Computed values

| formula | case | functional | remark | result |
|---|---|---|---|---|
| reaction Si3H8* → SiH3SiH2* + SiH3* on Ni/Si-terminated NiSi(111) precovered with 2.6 PF3 per nm² | 1.16 nm² cell | optB88-vdW//rev-vdW-DF2 | the same calculation in rev-vdW-DF2 missed its lab check on clean surfaces' barriers; an adsorbed state may be short-lived; the layer rearranges into a higher form than its reference, and a lower one may exist; a lower path, on which other bonds change too, may exist | E_a from the adsorbed reactant 1.31 eV |
| amorphous H12Si108 (a-Si:H, 10 at.% H) | reaction Si-Si + HCl → Si-Cl + H-Si of one molecule with one Si-Si bond, at one 2.37 Å bond picked as typical, with the attacked Si bonded to 4 Si, and the leaving Si to 4 Si at angles of 90°, 96° and 116° to the bond | r²SCAN+rVV10 | a learned potential made the glass; some cells of the glass have a lower form; the molecule splits at another bond first | zero-point vibrational energy correction to the reaction energy (isolated molecule and bare glass as reactants) 0.06 eV |
| AlI3 adsorbed on Al/Ir-terminated IrAl(110) precovered with 4.9 I per nm² | 1.02 nm² cell | r²SCAN+rVV10//rev-vdW-DF2 | the same calculation in rev-vdW-DF2 missed its lab check on clean surfaces; it may split as it lands | adsorption energy difference from the bare surface (positive if weaker) 2.72 eV |
| bare (101) surface of anatase TiO2 | C atom (in C6H14N; bonded to H, N and 2 C; C-N 1.48 Å, C-C 1.53 Å) of the adsorbed product of the step SiH3* → SiH2* + H* (earlier: SiH3(NiPr2) dissociates at its bond to NiPr2), coverage 0.86 per nm² | HSE06 ΔSCF on r²SCAN+rVV10 geometries | its lab check passed, but had no case like this; the product may have lower forms | C 1s binding energy (referenced to the vacuum level of the adsorbate-free surface, calibrated to one measured line) 290.43 eV |